Simulation summary

| crystal | functional | remark | result |
|---|---|---|---|
| Au(110)/Bi₄Ge₃O₁₂(110) Schottky contact, fit 3 | r²SCAN+rVV10 with HSE06 band edges | this method failed a lab check: a barrier's change between two metals on one substrate | Schottky barrier to the conduction band 2.56 eV; Schottky barrier to the valence band 2.02 eV |
| MoC(10-10)/AlAs(110) Schottky contact | r²SCAN+rVV10 with HSE06 band edges | this method failed a lab check: a barrier's change between two metals on one substrate | Schottky barrier to the conduction band 0.526 eV; Schottky barrier to the valence band 1.45 eV |
| YPt₃(100)/BaSnO₃(100) Schottky contact | r²SCAN+rVV10 with HSE06 band edges | this method failed a lab check: a barrier's change between two metals on one substrate | Schottky barrier to the conduction band -0.491 eV; Schottky barrier to the valence band 3.08 eV |
| Ta₂GaC(0001)/SiGe(110) Schottky contact | r²SCAN+rVV10 with HSE06 band edges | this method failed a lab check: a barrier's change between two metals on one substrate | Schottky barrier to the conduction band 0.571 eV; Schottky barrier to the valence band 0.437 eV |
| TaSi₂(0001)/As₂Se₃(010) Schottky contact | r²SCAN+rVV10 with HSE06 band edges | this method failed a lab check: a barrier's change between two metals on one substrate | Schottky barrier to the conduction band 1.09 eV; Schottky barrier to the valence band 0.872 eV |
| Gd₃Si₅/AlGaAs₂(110) Schottky junction | r²SCAN with HSE06 band edges | this method failed a lab check: a barrier's change between two contacts on one III–V crystal; this method failed a lab check: a barrier's change between two nitrides or other such compounds on Si or Ge; 4f levels left out | Schottky barrier to the conduction band 0.886 eV; Schottky barrier to the valence band 0.853 eV |
| PaAs₂(001)/GaP(100) Schottky contact | r²SCAN+rVV10 with HSE06 band edges | this method failed a lab check: a barrier's change between two metals on one substrate | Schottky barrier to the conduction band 1.69 eV; Schottky barrier to the valence band 0.519 eV |
| PrCd(100)/SrMg₂As₂(0001) Schottky contact, fit 2 | r²SCAN+rVV10 with HSE06 band edges | this method failed a lab check: a barrier's change between two metals on one substrate; 4f levels left out | Schottky barrier to the conduction band 0.114 eV; Schottky barrier to the valence band 1.74 eV |
| Au(111) on Mg-ended KMgF3(001) (cubic perovskite structure) | r²SCAN+rVV10 with HSE06 band edges | - | Schottky barrier to the conduction band 5.45 eV |
| P42/mnm IrO2(101) on P42/mnm MgF2(101), fit 2 | r²SCAN+rVV10 with HSE06 band edges | this method failed a lab check: a barrier's change between two metals on one substrate | Schottky barrier to the conduction band 4.15 eV; Schottky barrier to the valence band 5.48 eV |
| Na(100)/tetragonal GeO₂(100) Schottky contact, fit 2 | r²SCAN+rVV10 with HSE06 band edges | this method failed a lab check: a barrier's change between two metals on one substrate | Schottky barrier to the conduction band -0.437 eV; Schottky barrier to the valence band 4.19 eV |
| Mo(110)/BaSb₂O₆(10-11) Schottky contact | r²SCAN+rVV10 with HSE06 band edges | this method failed a lab check: a barrier's change between two metals on one substrate | Schottky barrier to the conduction band 0.467 eV; Schottky barrier to the valence band 4.40 eV |